{"compound": "Cs₂BiH", "space_group": "Pnma, orthorhombic", "method": "DFT-r2SCAN", "computed Kane energy of the transition across the least direct gap [eV]": 0.00, "computed height of the onset of absorption above the band gap [eV]": 0.26}
{"compound": "Sr6PbSI12", "space_group": "R-3", "system": "temperature: 300", "method": "Boltzmann equation in PET-MAD, on a structure that the potential relaxed and DFT didn't", "mean lattice thermal conductivity at 300 K by the Boltzmann equation in a learned potential [W/(m K)]": 0.42, "lattice thermal conductivity in its best direction at 300 K by the Boltzmann equation in a learned potential [W/(m K)]": 0.50, "lattice thermal conductivity in its worst direction at 300 K by the Boltzmann equation in a learned potential [W/(m K)]": 0.38, "ratio of the best direction's lattice thermal conductivity to the worst's at 300 K by the Boltzmann equation in a learned potential": 1.31, "mean lattice thermal conductivity with one isotope of each element at 300 K by the Boltzmann equation in a learned potential [W/(m K)]": 0.42, "mean width of the phonons, as a share of their frequency, at 300 K by the Boltzmann equation in a learned potential [%]": 4.7}
{"compound": "Sc₂HfSe₄", "space_group": "Cmmm, orthorhombic", "method": "DFT-PBEsol", "volume [Å³/atom]": 22}
{"compound": "Bi₂SnSe₄", "space_group": "R3m, rhombohedral", "method": "r²SCAN+rVV10", "density [g/cm³]": 7.03, "energy above competing phases [meV/atom]": 29, "cohesive energy [eV/atom]": 3.19, "states at Fermi level [per eV per atom]": 0.01}
{"compound": "Nb₃As₂Se₅", "space_group": "Fmmm, orthorhombic", "method": "a learned potential, on a structure that the potential relaxed and DFT didn't", "volume by a learned potential, on a structure that it relaxed and DFT didn't [Å³ per atom]": 18.66, "formation energy by a learned potential, on a structure that it relaxed and DFT didn't [eV per atom]": -0.785, "energy above rivals by a learned potential, on a structure that it relaxed and DFT didn't [meV per atom]": 43}
{"compound": "ZrNiIn", "space_group": "P-62m", "method": "r²SCAN+rVV10", "spin polarisation of the current, negative for the minority spin [%]": 0.0, "root-mean-square Fermi velocity [10⁵ m/s]": 3.76, "lowest plasma frequency of any direction [eV]": 0.70, "resistivity times mean free path [10⁻¹⁶ Ω m²]": 28.0, "resistivity times mean free path, along the best axis [10⁻¹⁶ Ω m²]": 9.8, "resistivity times mean free path, along the worst axis [10⁻¹⁶ Ω m²]": 365.8}
{"compound": "Tl₂GeSe₂", "space_group": "R3̄m, rhombohedral", "method": "r²SCAN with spin-orbit coupling", "inversion energy by r2SCAN (negative if inverted) [eV]": 0.24}
{"compound": "Sb₂Te₃", "space_group": "C2/m, monoclinic", "method": "rev-vdW-DF2", "density [g/cm³]": 6.30, "energy above competing phases [meV/atom]": -17, "expt.": "Sb2Te3 (tellurantimony, R-3m): density = 6.511 g/cm³ (calculated from cell, X-ray)"}